Calculated properties

PBEsol gives Zr substituting for Y in YInGeS4 (P21) (1 in 4) (remark: doubtful: the moment doesn't fit the electron count, so bands are partly filled on this k-mesh) a total spin moment per cell of 0.698 Bohr magnetons and a largest on-site spin moment of 0.238 Bohr magnetons.
r2SCAN predicts that the vanadium tantalum niobium carbide VTa2NbC4 (No. 160) has a cell parameter a of 3.118 Å, a lattice parameter c of 30.30 Å, a crystal density of 10.81 g/cm³, a mean nearest-neighbour (NN) spacing of 2.184 Å and a minimum nearest-neighbour distance of 2.131 Å.
PBEsol+DMFT gives a sheet of hafnium tantalum titanium selenide HfTaTi2Se8 (No. 12) (1 monolayer) a largest screened d-shell local moment in the paramagnetic phase of 0.127 Bohr magnetons, a max. d-shell μ_inst of 1.485 Bohr magnetons and a m*/m_band of 1.097.
PBEsol predicts that a neutral O-site vacancy (V_{O}) (site 3 of 3) in barium scandium oxide Ba3Sc2O7 (No. 139) (supercell of 24 atoms) has a density of states within about 0.4 eV of the Fermi energy of 0.702 states/eV per atom.
PBEsol predicts that Cu substituting for Ni in HfNi2Si2 (I4/mmm) (10% Cu) has a density of states within about 0.4 eV of the Fermi energy of 0.501 states/eV per atom.
PBEsol gives RbBr2Cl (No. 2) a cell parameter a of 6.142 Å, a lattice constant b of 7.336 Å and a lattice parameter c of 8.679 Å.
PBEsol predicts that the (110) surface plane of hafnium gallium nitride Hf3GaN (No. 63) (12.7-Å-thick slab) has a density of states within about 0.2 eV of the Fermi energy of 0.724 states/eV per atom.
r2SCAN predicts that a substitutional Co impurity at the Ni site (Co_{Ni}) in intermetallic MgNiSn2 (No. 65) (1 of 9 replaced) has a density of states within about 0.4 eV of the Fermi energy of 0.353 states/eV per atom.
r2SCAN+rVV10 predicts that Pb2CdS2Se (No. 1) has a volume per atom of 26.1 Å3/atom.
r2SCAN+rVV10 gives a substitutional Nb impurity at the Ge site (Nb_{Ge}) in alpha-germanium monoselenide (doped with 6.25% niobium) a cell parameter a of 10.98 Å, a lattice constant b of 3.801 Å, a lattice parameter c of 4.464 Å, a mean distance between the dopant and its 3 nearest neighbours of 2.649 Å and a ΔV_atom/V_atom of -1.524 %.
rev-vdW-DF2 gives ordered WVS2.5Te1.5 (No. 6) an optical reflectivity at a wavelength of 589 nm of 41.49 %, a n at 589 nm of 3.921, an absorption index k at 589 nm of 1.608, a n at 193 nm of 1.591 and an absorption index k at 193 nm of 1.844.
r2SCAN+SOC predicts that a neutral Ni vacancy in RhNi (I41/amd) (36-atom cell, Rh-rich) (remark: doubtful: it includes the strain energy of another functional's geometry) has a formation energy E_f of 1.42 eV.
r2SCAN gives a neutral Fe interstitial (Fe_{i}) in Na2Fe2OSe2 (No. 139) (supercell of 35 atoms) a density of states within about 0.4 eV of the Fermi energy of 0.274 states/eV per atom, a spin polarization around the Fermi energy of -95.62 %, a total spin moment per cell of 42 Bohr magnetons and a largest on-site spin moment of 3.456 Bohr magnetons.
MACE-MPA-0 (machine-learned potential) gives a substitutional Se impurity at the S site (Se_{S}) (site 1 of 6) in niobium tungsten molybdenum sulfide NbWMoS6 (No. 156) (1 of 24 replaced) (remark: doubtful: it includes the strain energy of another functional's geometry) a substitution energy E_sub of 0.24 eV.
LDA gives a neutral Zr vacancy (4-fold site) in Zr6SnBi2 (P31m) (27-atom cell, from the pure elements) (remark: doubtful: it includes the strain energy of another functional's geometry) a formation energy E_f of 1.15 eV.
PBEsol gives Ca substituting for Na in Cs2NaCoF6 (R-3m) (1 in 4) (remark: doubtful: the cell isn't fully relaxed) a total spin moment per cell of 15 Bohr magnetons and a largest on-site spin moment of 3.048 Bohr magnetons.
HSE06 predicts that a neutral O interstitial defect (O_{i}) in intermetallic Zr5Cu3 (No. 123) (supercell of 32 atoms) has a density of states within about 0.4 eV of the Fermi energy of 0.626 states/eV per atom.
PBEsol+SOC gives intermetallic EuPd3 (No. 221) a theoretical bandgap energy of 0.00 eV.
HSE06 predicts that the (100) surface of La2GeS5 (Pbam) (7.7 Å film) has an E_vac − E_CBM of 5.26 eV.
PBEsol+D3(BJ) predicts that the (010) surface plane of Al2Si2O7 (No. 14) (9.3-Å-thick slab) has an E_vac − E_CBM of 3.69 eV.
sX-LDA gives a sheet of indium rhodium bromide InRhBr6 (No. 5) (1 monolayer) an E_vac − E_CBM of 4.62 eV.
HSE06+D3(BJ) predicts that a substitutional Bi impurity at the Ni site (Bi_{Ni}) in O1-nickel dioxide (No. 164) (1 of 9 replaced) has a theoretical max. energy gap near EF of 1.792 eV and a theoretical energy gap between occupied and unoccupied states of 0.000 eV.
r2SCAN predicts that the uranium ruthenium boride URuB4 (No. 65) has a cell parameter a of 7.290 Å, a lattice constant b of 9.367 Å, a lattice parameter c of 3.516 Å, a crystal density of 10.58 g/cm³, a mean nearest-neighbour (NN) spacing of 1.972 Å and a minimum nearest-neighbour distance of 1.733 Å.
r2SCAN predicts that ordered Mg0.5Cd0.5S0.75Te0.25 (No. 160) has a theoretical min. direct gap of 0.982 eV.
BEEF-vdW gives a substitutional Zr impurity at the vanadium site (Zr_{V}) (next to 8 V) in intermetallic V7Co (No. 229) (1 of 28 replaced) a density of states within about 0.4 eV of the Fermi energy of 1.373 states/eV per atom.
LDA+U predicts that TiSnSi2O8 (No. 47) has a theoretical bandgap energy of 1.49 eV.
r2SCAN+rVV10 predicts that the (11-20) surface plane of cesium chromium telluride CsCrTe2 (No. 166) (6.2-Å-thick slab) has a net spin moment of 0.75 μB per atom.
HSE06 predicts that the (100) surface plane of lanthanum scandium phosphide LaScP (No. 139) (6.3-Å-thick slab) has a theoretical bandgap energy of 0.00 eV.
r2SCAN predicts that a substitutional Br impurity at the S site (Br_{S}) (site 3 of 5) in ordered Mg0.5Zn0.5S0.625Te0.375 (No. 156) (1 of 15 replaced) has a substitution energy E_sub of 1.38 eV.
HSE06 gives a substitutional Cu impurity at the Ru site (Cu_{Ru}) in intermetallic Ta6VRu (No. 139) (1 of 4 replaced) a substitution energy E_sub of 2.46 eV.
LDA predicts that the (10-10) surface plane of intermetallic Ti4Nb3Pt2 (No. 164) (7.7-Å-thick slab) has a density of states within about 0.2 eV of the Fermi energy of 1.012 states/eV per atom.
LDA predicts that the (11-20) surface of Ti3VAl2N2 (P3m1) (5.9 Å film) (remark: doubtful: it includes the strain energy of another functional's geometry) has a surface energy σ of 2.60 J m⁻².